Calculated properties

## GeSe (amorphous), reaction Ge-Se + H2O → Ge-OH + H-Se of one molecule with one Ge-Se bond, at one 2.47 Å bond picked as typical, with the attacked Ge bonded to 2 Se and 2 Ge, and the leaving Se to 3 Ge at angles of 111° and 116° to the bond, in the product
r²SCAN+rVV10 results
remark: a learned potential made the glass
r(Ge_attacked–Se_leaving): 3.23 Å
r(Ge_attacked–O_molecule): 1.85 Å
interatomic distance between the reacting molecule's O and the migrating H: 3.37 Å
separation between the departing selenium and the hydrogen being transferred: 1.48 Å